compound; symmetry; functional; electronic permittivity in PBEsol
sodium aluminum telluride (NaAlTe2); I4/mcm; PBEsol, on the structure from B3LYP; 7.01